Simulation summary

1. bare Mo(110) surface, reaction Mo(PhEt)2 → C16H19Mo* + H* (by C-H scission; Mo(PhEt)2 = bis(ethylbenzene)molybdenum) at a full inhibitor layer of pyridine (bound by pyridine → C5H4N* + ½ H2; 4.6 per nm²), 10 Pa gas pressure, 1.54 nm² cell: transition-state theory on r2SCAN+rVV10 (remark: not checked against measurements; a structure isn't fully relaxed; with estimated vibrations) log10 of the reactive sticking coefficient at 250 °C -15.5
2. addition MoO2Cl2(g) + H2(g) → Mo(OH)2Cl2(g): transition-state theory with Eckart tunneling on ωB97M-V//ωB97X-D3(BJ) (remark: not checked against measurements; needs a change of spin, so may be far slower; may be far slower at low pressure; a path in another spin may be far faster) log₁₀ reaction probability per collision (100 °C, singlet surface, high-pressure limit) -31.1, log₁₀ reaction probability per collision (200 °C, singlet surface, high-pressure limit) -26.3, log₁₀ reaction probability per collision (300 °C, singlet surface, high-pressure limit) -22.7, log₁₀ reaction probability per collision (400 °C, singlet surface, high-pressure limit) -20.0
3. gas-phase silylation MoCp(CO)2(NO) + SiH4 → Mo(SiH3)(CO)2(NO) + CpH: transition-state theory with Eckart tunneling on ωB97M-V//ωB97X-D3(BJ) (remark: not checked against measurements) log10 of the ratio of reaction rate to collision rate at 100 °C in the high-pressure limit -37.4, log10 of the ratio of reaction rate to collision rate at 200 °C in the high-pressure limit -30.4, log10 of the ratio of reaction rate to collision rate at 300 °C in the high-pressure limit -25.8, log10 of the ratio of reaction rate to collision rate at 400 °C in the high-pressure limit -22.5
4. amorphous Al2O3 with 7.2 OH per nm², reaction O-H* + Hf(NEtMe)4 → O-Hf(NEtMe)3* + HNEtMe (Hf(NEtMe)4 = tetrakis(ethylmethylamido)hafnium), 2.22 nm² cell, gas at 10 Pa: transition-state theory on rev-vdW-DF2//r2SCAN+rVV10 (remark: this method missed its lab check on sticking probabilities; an upper limit; no saddle was found; one patch of a glass that a learned potential made; the slab has a lower form; with estimated vibrations) log10 of the reactive sticking coefficient at 250 °C 0.0